First-principles data

[DFT-LDA] ordered Sn0.5Ge0.5O (Cm): average volume per atom = 15.3 Å³/atom